a-InGaZnO₄ at a low density of 5.24 g/cm³, Ga atom (bonded to 4 O; 2.43 Å from the defect) at an O vacancy holding two H (charge +2; as one H on metal and a hydroxyl; the missing O was bonded to 2 Ga and 1 Zn; nearest metals Ga at 1.7 Å, Ga at 1.9 Å, In at 4.0 Å, Ga at 4.0 Å and Zn at 4.2 Å) by HSE06 on r2SCAN geometries (remark: such values missed their lab check; a learned potential made the glass) => quadrupole coupling C_Q of ⁷¹Ga 9.8 MHz